Formula, Symmetry, Case, Theory, Result
Ti6C2O, P42/mnm, "(001) surface plane, film 4.6 angstroms in thickness", PBEsol+DMFT, calculated Eg 0.00 eV
Sc3NbO, R-3m, "Sn substituting for Nb, 1 in 7", r2SCAN+D3(BJ)-ATM, DOS near EF (about ±0.4 eV) 0.833 states/eV per atom